Task: estimate the SevenNet-l3i5 (machine-learned potential) result for ordered Zr<sub>0.5</sub>Ti<sub>0.5</sub>Si (No. 26) (under biaxial strain of +2.4% in the (001) plane).
Answer: mean atomic volume 17.0 A^3/atom